Within r2SCAN+rVV10, Mo(CO)6 adsorbed on a full inhibitor layer of aniline (bound by aniline → C6H6N* + ½ H2; 2.7 per nm²), less one molecule per cell, on W(110) (clean surface) (1.48 nm² supercell) is found to have a minimum O(molecule)–W(surface) distance of 2.25 Å, a vertical distance of the precursor's Mo above the undisturbed layer's highest heavy atom of 2.9 Å and an adsorbate net charge from Bader analysis of -0.28 e.